With harmonic transition-state theory on optB88-vdW//rev-vdW-DF2, we obtain for cyclo[C(CCH)CHCH(O)CHCH]* → cyclo[C(CC)CHCH(O)CHCH]* + H* on Ru(10-11) (remark: the same calculation in rev-vdW-DF2 missed its lab check on barriers) a log10 of the forward rate constant in s⁻¹ at 200 °C of 6.2, a log10 of the forward rate constant in s⁻¹ at 300 °C of 7.4, a log10 of the forward rate constant in s⁻¹ at 400 °C of 8.3 and a common logarithm of the rate constant of the back reaction in s⁻¹ per site, at 300 °C and unit coverages of 6.1.
Calculations on the bond scission of adsorbed CH₃C(CH₂)(CH₃)N that gives CH₃C(CH₂)CH₃* and N* on molybdenum (111) with harmonic transition-state theory on optB88-vdW//rev-vdW-DF2 (remark: the same calculation in rev-vdW-DF2 missed its lab check on barriers) yield a log10 of the forward rate constant in s⁻¹ at 200 °C of 9.2, a log10 of the forward rate constant in s⁻¹ at 300 °C of 10.0, a log10 of the forward rate constant in s⁻¹ at 400 °C of 10.5 and a common logarithm of the rate constant of the back reaction in s⁻¹ per site, at 300 °C and unit coverages of 3.9.